r2SCAN predicts that AlNiNd3S7 (space group P63, No. 173) has an elastic tensor component C11 of 108 GPa, an elastic tensor component C12 of 33.6 GPa, an elastic tensor component C13 of 51.0 GPa, an elastic tensor component C33 of 88.8 GPa and an elastic tensor component C44 of 37.7 GPa.

r2SCAN predicts that Ga4Pd2Y3 (space group C2/m, No. 12) has an elastic tensor component C46 of -3.9 GPa.

r2SCAN+U gives Cr3SbP4O16 (space group Pm, No. 6) an elastic tensor component C46 of -13.0 GPa.

r2SCAN gives Zn2Au3Mg (space group P4/mmm, No. 123) an elastic tensor component C11 of 130 GPa, an elastic tensor component C12 of 113 GPa, an elastic tensor component C13 of 108 GPa, an elastic tensor component C33 of 135 GPa, an elastic tensor component C44 of 53.7 GPa and an elastic tensor component C66 of 56.5 GPa.

r2SCAN predicts that Rh2Ni2Ti3 (space group C2/m, No. 12) has an elastic tensor component C44 of 93.3 GPa, an elastic tensor component C55 of 68.6 GPa, an elastic tensor component C66 of 80.5 GPa, an elastic tensor component C15 of -13.5 GPa, an elastic tensor component C25 of 14.8 GPa and an elastic tensor component C35 of 18.2 GPa.

r2SCAN predicts that ordered IrSn0.75Si0.25 (space group Pm, No. 6) has an elastic tensor component C46 of -6.7 GPa.

r2SCAN predicts that SiBPN4 (space group R3, No. 146) has an elastic tensor component C15 of 2.3 GPa.

r2SCAN predicts that ReP4 (space group Pbca, No. 61) has an elastic tensor component C11 of 347 GPa, an elastic tensor component C12 of 68.8 GPa, an elastic tensor component C13 of 52.3 GPa, an elastic tensor component C22 of 301 GPa, an elastic tensor component C23 of 124 GPa and an elastic tensor component C33 of 345 GPa.

r2SCAN predicts that Ga5Ti2 (space group P4/mbm, No. 127) has an elastic tensor component C11 of 194 GPa, an elastic tensor component C12 of 48.8 GPa, an elastic tensor component C13 of 61.3 GPa, an elastic tensor component C33 of 205 GPa, an elastic tensor component C44 of 85.5 GPa and an elastic tensor component C66 of 53.4 GPa.

r2SCAN predicts that ZnMgLaGe2 (space group I-4m2, No. 119) has an elastic tensor component C11 of 137 GPa, an elastic tensor component C12 of 39.2 GPa, an elastic tensor component C13 of 45.9 GPa, an elastic tensor component C33 of 105 GPa, an elastic tensor component C44 of 28.9 GPa and an elastic tensor component C66 of 46.7 GPa.

r2SCAN gives Ni4Ti2ZrAs4 (space group Pm, No. 6) an elastic tensor component C46 of 0.5 GPa.

r2SCAN+U predicts that WPO4F (space group C2/c, No. 15) has an elastic tensor component C11 of 101 GPa, an elastic tensor component C12 of 82.9 GPa, an elastic tensor component C13 of 40.6 GPa, an elastic tensor component C22 of 109 GPa, an elastic tensor component C23 of 25.8 GPa and an elastic tensor component C33 of 87.3 GPa.

r2SCAN+U gives NiSrLiF6 (space group P-31c, No. 163) an elastic tensor component C11 of 94.0 GPa, an elastic tensor component C12 of 43.1 GPa, an elastic tensor component C13 of 48.9 GPa, an elastic tensor component C33 of 94.2 GPa, an elastic tensor component C44 of 41.4 GPa and an elastic tensor component C15 of 17.8 GPa.

r2SCAN+rVV10 predicts that ScPSe3S (space group P-1) has an elastic tensor component C45 of 1.9 GPa, an elastic tensor component C46 of -0.5 GPa and an elastic tensor component C56 of 1.9 GPa.

r2SCAN gives Ga3Pd2Y2 (space group C2/m, No. 12) an elastic tensor component C44 of 67.9 GPa, an elastic tensor component C55 of 42.5 GPa, an elastic tensor component C66 of 31.8 GPa, an elastic tensor component C15 of 5.0 GPa, an elastic tensor component C25 of -7.6 GPa and an elastic tensor component C35 of 8.6 GPa.

r2SCAN gives Pd4FeNb (space group Cmmm, No. 65) an elastic tensor component C44 of 88.7 GPa, an elastic tensor component C55 of 107 GPa and an elastic tensor component C66 of 88.0 GPa.